Calculated properties

initially bare monoclinic HfO2(-111), after replacing 10.7 O per nm² by 2 F each, 1.31 nm² cell
functional: r2SCAN+rVV10
remark: a rebuilt layer, which a real surface needn't reach
⟨q$_{Bader}$⟩ before modification, lifted surface Hf bonded to 6 added F: 2.69 e
mean Bader charge of lifted surface Hf bonded to 6 F from the added atoms, after modification: 2.87 e

rearranged variant of OH/a-Al$_2$O$_3$ after 1.8 Br-for-OH substitutions per nm², cell area 1.11 nm²
functional: r2SCAN+rVV10
remark: a rebuilt layer, which a real surface needn't reach; one patch of a glass that a learned potential made
mean net atomic charge (Bader) before modification, surface Al that gains 1 added Br neighbours: 2.58 e
mean Bader charge of surface Al bonded to 1 added Br, after modification: 2.55 e
average initial length of the Al–O back bonds left unbroken by the modification, for surface Al atoms that bond to 1 added Br: 1.795 Å
post-modification average Al–O back-bond distance (unbroken bonds) at surface Al sites with 1 added Br: 1.848 Å